Computed values

RPBE run on single cobalt adatom on the (0001) surface of ruthenium with quarter-monolayer carbon coverage (remark: the same calculation in r2SCAN+rVV10 missed its lab check on metal adatoms; the added element's arrangement is assumed) finished: atomic adsorption energy with respect to the isolated atom (negative means binding) = -3.518 eV